{"compound": "clean (111) surface of copper", "system": "reaction [C5H9O2]* + HfCl4 → Cl* + [C5H9O2]HfCl3* at a full inhibitor layer of pivalic acid (bound by tBuCOOH → C5H9O2* + ½ H2; 3.4 per nm²), supercell area of 1.48 nm²", "method": "rev-vdW-DF2//r²SCAN+rVV10", "remark": "not checked against measurements; the top may be a constrained point on the way into the layer", "TS energy relative to separated reactants [eV]": 0.52}